Computed values

| formula | symmetry | case | functional | root-mean-square displacement of Ge along one axis at 298 K by PBEsol [Å] |
|---|---|---|---|---|
| Ti2WGe2 | P4/mbm | element: Ge | PBEsol, harmonic | 0.060 |
| TiNb2Ge2 | P4/mbm | element: Ge | PBEsol, harmonic | 0.059 |